DFT results

According to r2SCAN+rVV10, tetragonal Ba3SiO5(112)/orthorhombic InS(100) has a work of separation of 0.485 J/m², a shortest distance across of 2.01 Å and an interface dipole of -2.46 eV.
At the r2SCAN+rVV10 level, fcc Pt(100)/L-Mg2NF(001) (remark: this method failed a lab check: work of separation) shows a work of separation of 2.11 J/m².
According to r2SCAN+rVV10, Im-3m Ta(110) on Pnma LaRhO3(001) (remark: this method failed a lab check: work of separation) has a work of separation of 4.92 J/m².
At the r2SCAN+rVV10 level, rock-salt PaN(100)/fcc Al(100) shows a work of separation of 2.14 J/m², a shortest distance across of 1.99 Å and a contact potential of -1.66 eV.
At the r2SCAN+rVV10 level, R-3m YOF(0001) on Pm-3m PbTiO3(100) shows a work of separation of 0.661 J/m², a shortest distance across of 2.11 Å and an interface dipole of -0.260 eV.
According to r2SCAN+rVV10, cubic CsBr(110)/half-Heusler TaRuSb(110), fit 2 has a work of separation of 0.548 J/m², a shortest distance across of 2.76 Å and an interface dipole of -2.26 eV.
At the r2SCAN+rVV10 level, cubic MgSe2(100)/cubic Si(110), fit 2 shows a work of separation of 1.18 J/m², a shortest distance across of 2.29 Å and an interface dipole of -0.360 eV.
According to r2SCAN+rVV10, hexagonal Nb3S4(10-10)/cubic CuI(110) (remark: this method failed a lab check: work of separation) has a work of separation of 0.885 J/m².
At the r2SCAN+rVV10 level, tetragonal RbAlF4(001)/4H SiC(11-20) shows a work of separation of 0.201 J/m², a shortest distance across of 3.17 Å and an interface dipole of -0.632 eV.
According to r2SCAN+rVV10, bcc Ta(110)/orthorhombic BiInO3(100) (remark: this method failed a lab check: work of separation) has a work of separation of 3.94 J/m².
At the r2SCAN+rVV10 level, tetragonal MgSiAs2(101)/cubic Ge(110) shows a work of separation of 1.37 J/m², a shortest distance across of 2.38 Å and an interface dipole of -0.552 eV.
According to r2SCAN+rVV10, fcc Au(111)/trigonal Pd3P2S8(0001) (remark: this method failed a lab check: work of separation) has a work of separation of 0.169 J/m².
According to r2SCAN+rVV10, Pm-3m BaZrO3(110) on F-43m GaAs(110) has a work of separation of 1.23 J/m², a shortest distance across of 1.91 Å and an interface dipole of -0.966 eV.
According to r2SCAN+rVV10, cubic Ta3Al2C(100)/cubic CaO(100) (remark: this method failed a lab check: work of separation) has a work of separation of 1.47 J/m².
At the r2SCAN+rVV10 level, antiperovskite Sr3BiN(110)/monoclinic ZrSe3(001) shows a work of separation of 0.838 J/m², a shortest distance across of 3.09 Å and an interface dipole of -3.02 eV.
At the r2SCAN+rVV10 level, Ibam SiSe2(010) on C2/m BiS2(10-1) shows a work of separation of 0.196 J/m², a shortest distance across of 3.41 Å and an interface dipole of 0.0121 eV.
According to r2SCAN+rVV10, P63/mcm Sc5Ge3(0001) on P63/mmc Ru(0001) has a work of separation of 3.70 J/m², a shortest distance across of 2.46 Å and a contact potential of -0.908 eV.
At the r2SCAN+rVV10 level, P63/mmc NbSe2(0001) on Fm-3m HfO2(111) (remark: this method failed a lab check: work of separation) shows a work of separation of 0.508 J/m².
At the r2SCAN+rVV10 level, P-6m2 NbN(10-10) on I4/mmm Ba4Sb2O(001) (remark: this method failed a lab check: work of separation) shows a work of separation of 0.841 J/m².
According to r2SCAN+rVV10, tetragonal Cu2CdGeSe4(001)/cubic SrO(100) has a work of separation of 0.616 J/m², a shortest distance across of 1.90 Å and an interface dipole of 1.20 eV.
According to r2SCAN+rVV10, monoclinic Al2O3(100)/cubic Ge(100) has a work of separation of 0.344 J/m², a shortest distance across of 2.83 Å and an interface dipole of 0.375 eV.
At the r2SCAN+rVV10 level, rhombohedral MgAl2Se4(0001)/rhombohedral RbTbSe2(10-14) shows a work of separation of 0.224 J/m², a shortest distance across of 3.54 Å and an interface dipole of 0.0251 eV.
According to r2SCAN+rVV10, bcc Nb(110)/L12 NbIr3(100) has a work of separation of 6.37 J/m², a shortest distance across of 2.66 Å and a contact potential of -0.352 eV.
At the r2SCAN+rVV10 level, F-43m CdTe(100) on I-42d ZnGeP2(110), fit 2 shows a work of separation of 0.676 J/m², a shortest distance across of 2.47 Å and an interface dipole of 0.213 eV.